{"formula": "Ag2MgGeS4", "sg": "P-42m", "xc": "PBEsol", "m_e* [m₀]": 0.30}
{"formula": "Cd4MgZnSe5Te", "sg": "Cm", "xc": "r²SCAN", "m_e* [m₀]": 0.12}
{"formula": "LiBaAs (lithium barium arsenide)", "sg": "P63/mmc", "xc": "BLYP", "remark": "doubtful", "m_e* [m₀]": 0.24}
{"formula": "Pb2AlNbO6", "sg": "Fm-3m", "xc": "OFR2", "m_e* [m₀]": 0.60}
{"formula": "MgCdHg2S4", "sg": "Pm", "xc": "AM05", "m_e* [m₀]": 0.11}
{"formula": "Al4As2PSb", "sg": "I-4", "xc": "r²SCAN", "m_e* [m₀]": 0.29}
{"formula": "Ba4FeCoO6 (barium iron cobalt oxide)", "sg": "C2/m", "xc": "r²SCAN", "remark": "doubtful", "m_e* [m₀]": 0.39}
{"formula": "AlIrF6 (aluminum iridium fluoride)", "sg": "R-3", "xc": "mBEEF", "m_e* [m₀]": 3.08}